Calculated properties

ThTe2 (space group Pnma)
functional: WC
remark: doubtful: the gap is so narrow that the bands may be crossed or inverted
theoretical lowest direct bandgap: 0.110 eV